{"compound": "the reaction HfCpNCl* → HfCpCl* + N* on Hf/N-terminated HfN(100)", "method": "r2SCAN+rVV10//rev-vdW-DF2", "remark": "the same calculation in rev-vdW-DF2 missed its lab check", "activation barrier from the adsorbed reactant [eV]": 2.68}
{"compound": "decomposition of Si2H6* to SiH3SiH2* + H* on Co/Si-terminated CoSi(100) preloaded with 1.9 (EtCp)/nm²", "system": "1.56 nm² of surface per periodic cell", "method": "rev-vdW-DF2", "remark": "this method missed its lab check on clean surfaces' barriers; it may split as it lands", "activation barrier from the adsorbed reactant [eV]": 0.26}